Calculated properties

crystal	symmetry	case	theory	remark	result
ordered SrSe₀.₈Te₀.₂	I4/m, No. 87	S_Se defect, 1 in every 16 substituted	r2SCAN+D4	-	substitution energy -0.21 eV
Ca₃Ir₂Ga	R3̄c, No. 167	-	PBEsol	-	density of electronic states g(E) within roughly 0.4 eV on either side of the Fermi level 0.493 states/eV per atom
RbNaCdO₂	-	(001)-oriented film, ≈7-Å-thick layer with the outermost Rb substituted by Tl, indices in the ordered crystal's lattice basis	HSE06	-	electron affinity (EA) 1.96 eV
Y4SnTe4	C2/m	(010) surface, 6.4 Å film	HSE06	doubtful: it includes the strain energy of another functional's geometry	surface formation energy 0.85 J/m^2
LaZnPS	R3̄m, No. 166	neutral V_Zn defect, supercell of 32 atoms	HSE06	doubtful: the moment doesn't fit the electron count, so bands are partly filled on this k-mesh	theoretical largest energy gap near the Fermi level 1.043 eV; theoretical gap between the highest occupied and lowest unoccupied levels 0.000 eV; total magnetization of the cell 1.5 μB; highest spin magnetic moment among all atomic sites 0.166 μB
CuZrP₂	P4/nmm, No. 129	(100) surface plane, 5.3 Å thin film	PBEsol	-	density of electronic states g(E) within roughly 0.2 eV on either side of the Fermi level 0.523 states/eV per atom
SnClI	Pnma, No. 62	-	DD-r2SCANH	-	theoretical largest energy gap near the Fermi level 3.512 eV; theoretical gap between the highest occupied and lowest unoccupied levels 3.512 eV
In6GaSn2	C2/m	(100) surface, 12.4 Å film	PBEsol	-	surface formation energy 0.53 J/m^2
Ag5In2Sn	Pmmm	-	SOGGA11	doubtful: the k-mesh, or the interpolation on it, may be too coarse	density of electronic states g(E) within roughly 0.4 eV on either side of the Fermi level 0.330 states/eV per atom
Ta₄Ir₄Al₇Pb	C2/m, No. 12	distant dopant pair	LDA	-	density of electronic states g(E) within roughly 0.4 eV on either side of the Fermi level 0.383 states/eV per atom
Ru₄Ni₃	C2/m, No. 12	(001) surface plane, 15.2 Å thin film	r2SCAN	-	density of electronic states g(E) within roughly 0.2 eV on either side of the Fermi level 1.095 states/eV per atom
TiGeO₄	P2₁2₁2, No. 18	neutral V_O defect (next to 2 Ge and 1 Ti), supercell of 24 atoms	PBEsol	-	theoretical largest energy gap near the Fermi level 1.532 eV; theoretical gap between the highest occupied and lowest unoccupied levels 1.532 eV
ordered AlP₀.₅As₀.₅	-	(110)-oriented film, ca. 8 Å thick, outermost arsenic exchanged for nitrogen	SCAN+rVV10	-	electron affinity (EA) 3.89 eV
CaAgZnSi₂	I4̄m2, No. 119	neutral Agᵢ defect, supercell of 25 atoms	PBEsol	-	density of electronic states g(E) within roughly 0.4 eV on either side of the Fermi level 0.181 states/eV per atom
Hf₂Ti₂SnS₁₀	C2/m, No. 12	two-dimensional structure, 1L	HSE06+D3(BJ)	doubtful: it includes the strain energy of another functional's geometry	E_form -1.34 eV atom⁻¹
Ti₃SiO₈	Cm, No. 8	neutral V_O defect (site 6 of 8), supercell of 36 atoms	HSE06	-	theoretical largest energy gap near the Fermi level 3.226 eV; theoretical gap between the highest occupied and lowest unoccupied levels 0.519 eV; total magnetization of the cell 2 μB; highest spin magnetic moment among all atomic sites 0.462 μB